Cr₃C (No. 62) by DFT-r2SCAN => total magnetic moment per atom 0.01 μB per atom
Ni₂Si₅P₇ (No. 5) by DFT-r2SCAN => maximum local moment m_max 0.29 μB, magnetic polarization J 0.00 T, E(lowest non-FM order) − E(FM) -10 meV per magnetic atom